1. cubic CuFe4MnO8 (F-43m, cubic): r²SCAN+U nearest-neighbour Cu–O distance 1.98 Å, nearest-neighbour Mn–O distance 2.00 Å, nearest-neighbour Fe–O distance 2.03 Å
2. RbPuTeBr2 (Cmcm): r²SCAN+rVV10 nearest-neighbour Pu–Br distance 2.84 Å, nearest-neighbour Pu–Te distance 3.16 Å, nearest-neighbour Rb–Br distance 3.38 Å
3. rhombohedral GaMg4Zn3 (R-3m, rhombohedral): r2SCAN meta-GGA nearest-neighbour Mg–Zn distance 2.80 Å, nearest-neighbour Mg–Ga distance 2.85 Å
4. monoclinic C6H11NO2 (P21/c, monoclinic): r²SCAN+rVV10 nearest-neighbour H–O distance 0.98 Å, nearest-neighbour H–N distance 1.03 Å, nearest-neighbour C–H distance 1.09 Å, nearest-neighbour C–O distance 1.25 Å
5. triclinic AsF3IK (P-1, triclinic): r2SCAN meta-GGA nearest-neighbour As–F distance 1.77 Å, nearest-neighbour K–F distance 2.73 Å, nearest-neighbour As–I distance 3.23 Å
6. monoclinic CeK3Np2O9 (Cm, monoclinic): r2SCAN meta-GGA nearest-neighbour Np–O distance 2.00 Å, nearest-neighbour Ce–O distance 2.16 Å, nearest-neighbour K–O distance 2.96 Å
7. tetragonal CNOZr6 (P42nm, tetragonal): r2SCAN meta-GGA nearest-neighbour Zr–N distance 2.26 Å, nearest-neighbour Zr–C distance 2.27 Å, nearest-neighbour Zr–O distance 2.29 Å
8. hexagonal B2Rh6Sn5 (P-62m, hexagonal): r2SCAN meta-GGA nearest-neighbour Rh–B distance 2.16 Å, nearest-neighbour Sn–B distance 2.66 Å, nearest-neighbour Rh–Sn distance 2.68 Å